Computed values

AlHf4S8 (aluminum hafnium sulfide) (F-43m)
functional: r2SCAN
C11: 118 GPa
C12: 51.5 GPa
C44: 34.8 GPa